{"compound": "PbCrNbO₆", "space_group": "P3̄1c", "method": "r2SCAN+U", "sizes of spin moments (with spin-orbit coupling, Cr) [μB]": 2.34}
{"compound": "PdPtTeO₆", "space_group": "P3̄1c", "method": "r2SCAN", "sizes of spin moments (with spin-orbit coupling, Pd) [μB]": 1.29}
{"compound": "MnNiIr₂", "space_group": "I4̄m2", "method": "r2SCAN", "sizes of spin moments (with spin-orbit coupling, Mn) [μB]": 3.47}
{"compound": "TiNb₂AuN", "space_group": "P4/mmm", "method": "r2SCAN", "sizes of spin moments (with spin-orbit coupling, Ti) [μB]": 0.31}
{"compound": "Zr2Ni3Ir3", "space_group": "Pmmm", "method": "r2SCAN", "sizes of spin moments (with spin-orbit coupling, Ni) [μB]": 0.46, "sizes of spin moments (with spin-orbit coupling, Ir) [μB]": 0.19, "net spin moment (with spin-orbit coupling) [μB per formula unit]": 1.54}
{"compound": "Fr₃CoBr₅", "space_group": "I4/mcm", "method": "r2SCAN+U+rVV10", "sizes of spin moments (with spin-orbit coupling, Co) [μB]": 2.59, "net spin moment (with spin-orbit coupling) [μB per formula unit]": 3.00}
{"compound": "Ba3U2PuO9", "space_group": "C2/m", "method": "r2SCAN+U", "sizes of spin moments (with spin-orbit coupling, U) [μB]": 1.18, "sizes of spin moments (with spin-orbit coupling, Pu) [μB]": 4.11, "net spin moment (with spin-orbit coupling) [μB per formula unit]": 7.61}
{"compound": "LiNiNp₂S₅", "space_group": "Cmc2₁", "method": "r2SCAN", "sizes of spin moments (with spin-orbit coupling, Ni) [μB]": 1.21, "sizes of spin moments (with spin-orbit coupling, Np) [μB]": 3.25, "sizes of spin moments (with spin-orbit coupling, S) [μB]": 0.13, "net spin moment (with spin-orbit coupling) [μB per formula unit]": 4.93}
{"compound": "ZrFeIrGa", "space_group": "F4̄3m", "method": "r2SCAN", "sizes of spin moments (with spin-orbit coupling, Fe) [μB]": 2.59}
{"compound": "RbPuSnCl6", "space_group": "P312", "method": "r2SCAN+U", "sizes of spin moments (with spin-orbit coupling, Pu) [μB]": 4.56, "net spin moment (with spin-orbit coupling) [μB per formula unit]": 4.86}
{"compound": "Rb₃PbNi₂F₉", "space_group": "P3̄m1", "method": "r2SCAN+U", "sizes of spin moments (with spin-orbit coupling, Ni) [μB]": 1.73}
{"compound": "VMnIr₂", "space_group": "Pmm2", "method": "r2SCAN", "sizes of spin moments (with spin-orbit coupling, Mn) [μB]": 3.30}
{"compound": "RbCuAuBr₆", "space_group": "P1", "method": "r2SCAN+rVV10", "sizes of spin moments (with spin-orbit coupling, Cu) [μB]": 0.48, "net spin moment (with spin-orbit coupling) [μB per formula unit]": 0.99}
{"compound": "Gd₂Rh₂Pb", "space_group": "Cmmm", "method": "r2SCAN", "sizes of spin moments (with spin-orbit coupling, Gd) [μB]": 7.02}
{"compound": "CuTiTeO₆", "space_group": "C2/c", "method": "r2SCAN", "sizes of spin moments (with spin-orbit coupling, Cu) [μB]": 0.71}
{"compound": "KIr₂O₆", "space_group": "P3̄1m", "method": "r2SCAN", "sizes of spin moments (with spin-orbit coupling, Ir) [μB]": 0.17}